According to PBEsol, K2BaMoWO8 in R3m, rhombohedral (remark: doubtful) has a harmonic mean of the directional hole effective masses of 4.057 m₀.
At the PET-OMAD-S (machine-learned potential) level, CoSi2 in I4/mcm, tetragonal shows a lowest ω_opt(Γ) (< 0 if imaginary) of 175.8 cm⁻¹.
According to SCAN+rVV10, BaCaSr4In2O2 in I4/mmm has a density of states within about 0.4 eV of the Fermi energy of 0.618 states/eV per atom.
At the r²SCAN level, TaAs in I41md (+1.5% uniaxial strain along [001], other dimensions held) shows a lowest ω_opt(Γ) (< 0 if imaginary) of 121.7 cm⁻¹.